Calculated properties

B2OPbS5Zr (P1) was studied in AM05 (remark: doubtful: it includes the strain energy of another functional's geometry), where its enthalpy of mixing ΔH_mix from the R-3 end members PbB2ZrO6 and PbB2ZrS6 equals 2.377 meV atom⁻¹.